Formula	Space group	Case	Method	Remark	Result
underdense amorphous InGaZnO4 of density 5.24 g/cm³	-	O atom (bonded to 2 Ga and 1 Zn; to 1 In, 2 Ga and 1 Zn without the defect; 2.83 Å from the defect) at interstitial H (charge -1; as a hydroxyl; nearest metals In at 2.6 Å, Zn at 2.6 Å, Ga at 3.0 Å, Ga at 3.0 Å and Ga at 3.1 Å)	r2SCAN	not checked against measurements; a learned potential made the glass; metals trap two of the electrons, and in HSE06 such forms are almost never as stable as charge +1; without the cell's charged background, about 0.2 eV higher per unit of positive charge; with the core hole its sign may differ	initial-state contribution to the O 1s binding energy shift from the average over O atoms in the defect-free film -0.74 eV; initial-state oxygen 1s core-electron binding energy minus that of the same atom without the defect -0.54 eV
inward diffusion of O at the Al-terminated γ-TiAl(110) surface	-	indices of the four-atom cell, 1.5 O atoms/nm², from its most stable site on the surface to that up to 2.15 Å deep	RPBE on rescaled rev-vdW-DF2 geometries	not checked against measurements	overall classical barrier height (ZPE excluded) 1.70 eV
a-Al2O3 with a surface OH coverage of 7.2 per nm²	-	tetrakis(dimethylamido)hafnium adsorbed on a full inhibitor layer of aniline (bound by aniline + OH* → C6H6N* + H2O; 4.5 per nm²), surface cell area 1.11 nm²	transition-state theory on optB88-vdW//r2SCAN+rVV10	not checked against measurements; one patch of a glass that a learned potential made; the slab has a lower form; with estimated vibrations	log10 k_des (k_des in s⁻¹) for desorption of the intact molecule at 150 °C 9.2; log10 k_des (k_des in s⁻¹) for desorption of the intact molecule at 250 °C 11.1; log10 k_des (k_des in s⁻¹) for desorption of the intact molecule at 350 °C 12.4
GaN (gallium(III) nitride)	-	gold-on-gallium substitution, global-minimum configuration found for each charge state	r2SCAN	not checked against measurements	lowest principal value of the elastic dipole tensor for q = +1, EF = E_VBM (positive = expansive) 8.6 eV; middle of the three eigenvalues of the elastic dipole P, charge state q = +1, Fermi level pinned at the VBM, P > 0 for expansion 10.5 eV; largest eigenvalue of the defect force-dipole tensor at charge +1, with the Fermi level at the valence band edge (positive when the defect expands the lattice) 10.5 eV
Σ7 (21-30)[0001] symmetric tilt grain boundary in hcp Hf	-	-	r2SCAN	not checked against measurements	Griffith work of fracture of the perfect crystal on the boundary planes 4.10 J/m²
NH2/NH-terminated amorphous Si3N4 (4.3 NH2/nm², 4.3 NH/nm²)	-	inhibitor layer of iodoethane (bound by EtI + H* → C2H5* + HI), surface cell area 1.16 nm²	ωB97M-V//r2SCAN+rVV10	r2SCAN+rVV10 missed its lab check on layers' densities and losses; one patch of a glass that a learned potential made; the slab has a lower form; this layer may not form	differential reaction energy per molecule between coverages of 0 and 0.9 nm⁻² 0.08 eV; differential reaction energy per molecule between coverages of 0.9 and 1.7 nm⁻² 0.14 eV; differential reaction energy per molecule between coverages of 1.7 and 2.6 nm⁻² 0.15 eV; differential reaction energy per molecule between coverages of 2.6 and 3.4 nm⁻² 0.11 eV; differential reaction energy per molecule between coverages of 3.4 and 4.3 nm⁻² 0.11 eV
AlN (aluminum nitride)	-	silicon-on-nitrogen substitution, charge -1, atom: Si with 4 Al at 2.19 to 2.23 Å, part of the defect	PBEsol ΔSCF on r2SCAN geometries	such values missed their lab check; the frozen core may make Si's shifts 10 to 20% too large	Si 2p XPS chemical shift vs. Si on the Al site (q = +1) -6.72 eV
tricarbonyl(1,3-cyclohexadiene)ruthenium adsorbed on Si(100)-(2×1), with one H on each dimer atom	-	molecular adsorption, coverage 0.85 nm⁻²	r2SCAN+rVV10	not checked against measurements	E_ads (negative for stable adsorption) -0.48 eV
In-Ga-O in the amorphous phase (In:Ga at. ratio 1:5)	-	In atom (bonded to 5 O; 3.45 Å from the defect) at an O vacancy holding two H (charge 0; as two H on metals; the missing O was bonded to 1 In and 3 Ga; nearest metals Ga at 2.1 Å, Ga at 2.1 Å, In at 2.3 Å, Ga at 2.8 Å and In at 3.5 Å)	r2SCAN	such values missed their lab check, which had only other elements; a learned potential made the glass	¹¹⁵In nuclear quadrupole coupling constant (C_Q) 293 MHz; quadrupole asymmetry parameter η 0.39
free-standing Hf0.5Zr0.5O2 slab (parent phase: tetragonal P42/nmc, orientation: (100), cation layers: 8)	-	indices based on a 3.6 × 3.6 × 5.2 Å unit cell, alternating Hf/Zr layers, 1 NH substituted for O per 37 Å² on each side	r2SCAN+rVV10	not checked against measurements; the film left that phase as it relaxed, and what it became depends on the search	mean surface M–(μ_3-NH) distance 2.26 angstrom; average Bader charge on surface NH groups coordinated to 3 metal atoms -1.20 e; mean surface M–(μ_3-O) bond distance 2.13 angstrom; avg. Bader charge of surface O (CN = 3) -1.32 e
α-cristobalite SiO2(101) surface with a single-silanol density of 4.9 nm⁻²	-	reaction O-Ru(EtCp)* + H2O + H2O → O-Ru(OH)* + EtCpH + H2O (co-reactant's ligand exchange; following O-H* + Ru(EtCp)(dmpd) → O-Ru(EtCp)* + Hdmpd; the grafted Ru is bonded to one O and one OH of the surface; dmpd = 2,4-dimethylpentadienyl), 1.63 nm² supercell	r2SCAN+rVV10	this method missed its lab check on barriers; a lower path may exist; a spin crossing wasn't calculated	forward reaction barrier from the adsorbed state 1.37 eV; apparent activation energy (TS relative to the separated reactants) -0.33 eV
organosilicate glass (SiCOH) with 25% of the bridging O atoms replaced by CH2 (Si32C16O48H32 supercell)	-	reaction Si-O + H2 → Si-H + H-O of one molecule with one Si-O bond, attack on Si bonded to 4 O, cleaving one 1.62 Å bond to O that bridges 2 Si at 162°, site chosen for low product energy	PBE0-D3(BJ) on r2SCAN+rVV10 geometries	not checked against measurements; the glass is a bond-switching model	energy of the pre-reaction complex relative to the gas-phase molecule and the bare glass -0.10 eV
amorphous SiO2 on amorphous InGaZnO4	-	O atom (bonded to 1 H at 0.97 Å, 1 Zn at 2.13 Å and 2 In at 2.25 to 2.29 Å; bonded to the added H; 2.4 Å into the amorphous InGaZnO4 from the interface) at a Ga vacancy with added H (charge 0; 2.8 Å into the amorphous InGaZnO4 from the interface) in a stack	r2SCAN ΔSCF on HSE06 geometries	atoms' shifts narrowly missed their lab check; one small model of the interface; includes a wider rearrangement of the stack	O 1s BE shift vs. the same atom without the defect 1.28 eV
Ir(111) with one fcc-bound O atom per four top-layer Ir atoms (2×2 periodicity)	-	surface O atom (bonded to Ir, and to W of the adsorbate; 0.8 Å above the adsorbate-free surface's top heavy atom) beside reacted WCl6 (split into Cl5W (on Ir and O) and Cl (on Ir)), areal coverage of 0.98 per square nanometer	r2SCAN on r2SCAN+rVV10 geometries	other products may be lower	O Bader charge (ground state) -0.87 e; final-state Bader charge of O, including the core-hole charge -0.63 e
zinc film strained to the in-plane lattice constant of bare TiC(100)	-	-	rev-vdW-DF2	the same calculation in r2SCAN+rVV10 missed its lab check on wetting	ΔEf (ML 1) per atom vs. unstrained bulk metal, negative for wetting 0.01 eV; layer-resolved formation energy per atom, ML 2, relative to unstrained bulk metal -0.04 eV; layer-resolved formation energy per atom, ML 3, relative to unstrained bulk metal -0.03 eV; energy per unit area to cover the bare substrate with one monolayer taken from the bulk metal 0.02 J/m²; monolayer binding energy per adatom, relative to atoms in vacuum, for the first ML (> 0 if bound) 1.09 eV
CH3C(O)NCH* → CH3C(O)NC* + H* on Cu(111)	-	-	harmonic transition-state theory on r2SCAN+rVV10//rev-vdW-DF2	the same calculation in rev-vdW-DF2 missed its lab check on barriers	log10 of the forward rate constant in s⁻¹ at 200 °C 6.4; log10 of the forward rate constant in s⁻¹ at 300 °C 7.8; log10 of the forward rate constant in s⁻¹ at 400 °C 8.8; log10 of the reverse rate constant in s⁻¹ at 300 °C, per site at unit coverages 6.5
AuLaSb2	P4/nmm, #129	after r2SCAN structural relaxation	r2SCAN + Boltzmann transport with a constant mean free path	this method missed its lab check; without dispersion, so weakly bound layers or chains may lie too far apart; the mean Hall coefficient's sign depends on the scattering that is assumed; the bands' parts of the mean Hall coefficient nearly cancel, so unequal scattering could change even its sign; so anisotropic that a polycrystal's value can lie far from the mean	ordinary RH at 295 K (H ∥ a, low-field limit, negative if electron-like) 1.60 ×10⁻¹⁰ m³/C; ordinary weak-field Hall coefficient at 295 K with the field along the c axis (negative for electron-like carriers) 3.49 ×10⁻¹⁰ m³/C; low-field ordinary Hall constant at 295 K, averaged over field directions (positive if hole-like) 2.23 ×10⁻¹⁰ m³/C
CCHCHCC(CHC)CHO* fragmentation step giving CCHCCHO* + CCHCHC* on an Ru(10-15) slab	-	-	rev-vdW-DF2	this method missed its lab check	ETS − EIS, with the adsorbed reactant as initial state 0.55 eV
Al(Me-amd)(C2H5)2* → Al(Me-amd)(C2H5)* + C2H5* on the Al/Ni-terminated NiAl(110) surface	-	Me-amd: N,N'-dimethylacetamidinate	r2SCAN+rVV10//rev-vdW-DF2	this method puts whole depositions too far uphill	ΔrE for separately adsorbed species 0.04 eV
O at the CSL interface of Cu(111) with two graphene layers	-	interfacial area of 0.66 nm² per solute, 12:13 surface-cell matching, rotated 16.1°, strains of -1.5% and -1.5% applied to the graphene	rev-vdW-DF2	not checked against measurements; an idealized interface, with no sites tried inside the graphene	E_seg at the most stable segregation site, relative to an interstitial site in bulk Cu (negative if bound) -1.58 eV
Lu-substituted wurtzite AlN (8.33% cation-site substitution)	-	zero external stress, random alloy modelled by one Al44Lu4N48 SQS	LDA	-	clamped static relative permittivity perpendicular to the c axis 8.50; ε∥(0) for E ∥ c at fixed strain 10.33
amorphous multicomponent oxide with In, Ga and Zn cations in a mole ratio of 1:3:2	-	O atom (bonded to 2 Ga and 1 Zn; 3.97 Å from the defect) at interstitial H (charge +1; as a hydroxyl; nearest metals Ga at 2.3 Å, Zn at 2.4 Å, Zn at 2.7 Å, Zn at 2.7 Å and Ga at 3.2 Å)	r2SCAN	not checked against measurements; a learned potential made the glass; without the cell's charged background, about 0.2 eV higher per unit of positive charge; with the core hole its sign may differ	initial-state contribution to the O 1s binding energy shift from the average over O atoms in the defect-free film 0.47 eV; initial-state oxygen 1s core-electron binding energy minus that of the same atom without the defect 0.18 eV
vapor-phase ligand metathesis of Ga(CH3)3 with SiH2Cl2 giving GaH(CH3)2 and SiHCl2CH3	-	-	PW6B95-D3(BJ)//ωB97X-D3(BJ)	not checked against measurements	ΔrH(298 K) -26.4 kJ mol⁻¹
vacuum-separated HfO2 (011) slab containing 8 cation planes and constructed from the non-centrosymmetric orthorhombic structure (space group Pca2_1)	-	polar axis c, with 1 × (O²⁻ added on the positive face and O²⁻ taken off on the negative face) per 37 Å² cell	r2SCAN+rVV10	not checked against measurements; it may have no barrier to the lower form; only metastable	mean bond distance from O to its 2 nearest-neighbor cations at the surface the polarization points away from 2.04 angstrom; mean net atomic charge from Bader analysis for oxygen bonded to 2 cations on the face at the negative end of the polarisation -1.33 e; mean bond distance from O to its 3 nearest-neighbor cations at the surface the polarization points away from 2.12 angstrom; mean net atomic charge from Bader analysis for oxygen bonded to 3 cations on the face at the negative end of the polarisation -1.32 e
Sc in place of Al paired with a vacancy of N at the 180° domain wall on (21-30) in wurtzite AlN	-	an IDB* with a kink every 2½ cells, whose step moves those kinks, charge +1, defect at (0.333, 0.667, 0) and (0.333, 0.667, -0.5) of the non-polar parent's cell, one defect per 82 Å² of wall	r2SCAN on r2SCAN+rVV10 geometries	not checked against measurements; uncorrected for its images' field, which can attract the wall	binding energy of the defect to the domain wall, positive for attraction 0.247 eV; energy difference between the two domains (absolute value) 0.211 eV
bare TiN(100)	-	tris(dimethylamino)(methyl)silane adsorbed, 1.16 nm² cell	transition-state theory on optB88-vdW//r2SCAN+rVV10	not checked against measurements	Ea(molecular desorption, 250 °C) in the Arrhenius rate law 1.12 eV; log10 k_des (k_des in s⁻¹) for desorption of the intact molecule at 150 °C 7.8; log10 k_des (k_des in s⁻¹) for desorption of the intact molecule at 250 °C 10.4; log10 k_des (k_des in s⁻¹) for desorption of the intact molecule at 350 °C 12.1
surface-bound Al(CH3)Br2 on aluminum-terminated Al3Ta(110)	-	-	RPBE//rev-vdW-DF2	the same calculation in rev-vdW-DF2 missed its lab check	adsorption energy (negative values indicate binding) -1.19 eV; energy of formation from Al(s), HBr(g), CH4(g) and H2(g) -2.61 eV
single gas-phase pair of neutral Sc and Rb atoms	-	lowest potential curve found, separated-atom asymptote set to zero	scalar-relativistic LDA	not checked against measurements	energy relative to the separated atoms at R = 1.2 Å 61.31 eV; energy relative to the separated atoms at R = 1.3 Å 42.21 eV; energy relative to the separated atoms at R = 1.4 Å 29.12 eV; energy relative to the separated atoms at R = 1.5 Å 20.04 eV; energy relative to the separated atoms at R = 1.6 Å 13.71 eV; energy relative to the separated atoms at R = 1.8 Å 6.293 eV
Ba3Rh4Ge16	I4/mmm	r2SCAN structure	HSE06	-	vF (Fermi-surface average) 5.04 ×10⁵ m/s
clean W(110) surface	-	N atom (in C8H23HfN4; bonded to 2 C and Hf, and to W of the surface; one of 3 alike) of reacted Hf(NMe2)4 (split into C8H23HfN4 (on W) and H (on W)), areal coverage of 0.88 per square nanometer	r2SCAN ΔSCF on r2SCAN+rVV10 geometries	its lab check passed, but had no case like this; other products may be lower	N 1s core-level binding energy (CLBE, Fermi-level reference, aligned to one measured peak) 398.82 eV
TaSi2	P6422	(10-11) surface, outer planes as cut: TaSi/Si/Si/Si at depths of 0.0/0.5/1.1/1.2 Å	optB88-vdW//rev-vdW-DF2	not checked against measurements	surface energy (at mid-range chemical potentials) 2.27 J/m²
In-Ga-O in the amorphous phase (In:Ga at. ratio 1:1)	-	O atom (bonded to 2 In and 1 Ga; 2.82 Å from the defect) at an O vacancy (charge 0; the missing O was bonded to 3 Ga; nearest metals Ga at 1.5 Å, Ga at 1.7 Å, Ga at 2.5 Å, In at 3.0 Å and Ga at 3.3 Å)	r2SCAN	such values missed their lab check; a learned potential made the glass; the sign means little, as η is near 1	NQCC C_Q for ¹⁷O -4.66 MHz; quadrupole asymmetry parameter η 0.97